First-principles data

We ran DFT (r2SCAN) on YNiRh2Si2 (No. 74) and found that its permittivity at 633 nm (ε1) is -0.69 and its permittivity at 633 nm (ε2) is 20.